Computed values

* HgCsF [P4/nmm]: PBEsol+D3 volume 25.1 A^3/atom
* AlIn3Sb4 [I-42m]: DFT-LDA volume 31.9 A^3/atom
* InCaSrNaBr6 [R3]: DFT-LDA (remark: doubtful: it relaxed to a cell whose proportions differ from the given one's by over 8%) volume 30.5 A^3/atom
* Ti4FeS4 [I4/m]: r2SCAN meta-GGA volume 15.7 A^3/atom